Computed values

- α-quartz SiO2(0001) with 9.7 geminal silanols per nm², surface O atom (bonded to H and Si, and to Al of the adsorbate; donating an H bond to O; level with the adsorbate-free surface's top heavy atom) beside the adsorbed product of the step O-H* + AlMe3 → O-AlMe2* + CH4, coverage 0.70 per nm²: r2SCAN ΔSCF on r2SCAN+rVV10 geometries (remark: its lab check passed, but had no case like this; the product may have lower forms) core-level O 1s binding energy (from the vacuum level of the adsorbate-free surface, calibrated to one measured line) 539.33 eV, core-level O 1s binding-energy shift (relative to the substrate's own line) 1.33 eV, initial-state part of the O 1s shift (relative to the substrate's own line) 1.04 eV, final-state (screening) part of the O 1s shift (relative to the substrate's own line) 0.29 eV
- hydroxylated wurtzite ZnO(0001), with 5.6 bridging OH per nm², surface O atom (bonded to Zn, and to B of the adsorbate; accepting an H bond from O; 0.5 Å above the adsorbate-free surface's top heavy atom) beside intact adsorbed BCl3, coverage 0.92 per nm²: HSE06 ΔSCF on r2SCAN+rVV10 geometries (remark: its lab check passed, but had no case like this; the slab has an unscreened polarization field; the slab's own field lowers the top's lines by roughly 0.2 eV against the substrate's; at best metastable, as a reacted form is lower; a bond of the surface opens) core-level O 1s binding energy (from the vacuum level of the adsorbate-free surface, calibrated to one measured line) 533.54 eV, core-level O 1s binding-energy shift (relative to the substrate's own line) 0.42 eV
- hydroxylated monoclinic HfO$_2$(-111) surface (2.3 terminal OH/nm², 2.3 bridging OH/nm²), surface O atom (bonded to Hf, and to W of the adsorbate; accepting an H bond from O; level with the adsorbate-free surface's top heavy atom) beside the adsorbed product of the step O-H* + W(NtBu)2(NMe2)2 → O-W(NtBu)2(NMe2)* + HNMe2, surface coverage 0.76 nm⁻²: r2SCAN ΔSCF on r2SCAN+rVV10 geometries (remark: its lab check passed, but had no case like this; the product may have lower forms) core-level O 1s binding energy (from the vacuum level of the adsorbate-free surface, calibrated to one measured line) 535.32 eV, core-level O 1s binding-energy shift (relative to the substrate's own line) 0.11 eV, initial-state part of the O 1s shift (relative to the substrate's own line) 0.30 eV, final-state (screening) part of the O 1s shift (relative to the substrate's own line) -0.19 eV
- hydroxylated anatase TiO2(001), with 4.7 terminal OH per nm², surface O atom (bonded to Ti, and to Ti of the adsorbate; accepting an H bond from O; 0.1 Å above the adsorbate-free surface's top heavy atom) beside the adsorbed product of the step O-H* + Ti(NEtMe)4 → O-Ti(NEtMe)3* + HNEtMe, coverage 0.78 per nm²: r2SCAN ΔSCF on r2SCAN+rVV10 geometries (remark: its lab check passed, but had no case like this; the real surface's full reconstruction is left out; the product may have lower forms) core-level O 1s binding energy (from the vacuum level of the adsorbate-free surface, calibrated to one measured line) 535.58 eV, core-level O 1s binding-energy shift (relative to the substrate's own line) -0.08 eV, initial-state part of the O 1s shift (relative to the substrate's own line) -0.36 eV, final-state (screening) part of the O 1s shift (relative to the substrate's own line) 0.28 eV
- (0001)-oriented α-Al$_2$O$_3$ with its surface hydroxylated to 15.3 bridging OH per nm², surface O atom (bonded to H and 2 Al, and to Al of the adsorbate; level with the adsorbate-free surface's top heavy atom) beside the adsorbed product of the step O-AlMe(OiPr)* + H2O → O-Al(OH)(OiPr)* + CH4 (earlier: AlMe2(OiPr) monomer binds at O-H and loses Me as CH4), surface coverage 0.73 nm⁻²: r2SCAN ΔSCF on r2SCAN+rVV10 geometries (remark: its lab check passed, but had no case like this; the product may have lower forms) core-level O 1s binding energy (from the vacuum level of the adsorbate-free surface, calibrated to one measured line) 536.23 eV, core-level O 1s binding-energy shift (relative to the substrate's own line) 1.99 eV, initial-state part of the O 1s shift (relative to the substrate's own line) 1.25 eV, final-state (screening) part of the O 1s shift (relative to the substrate's own line) 0.74 eV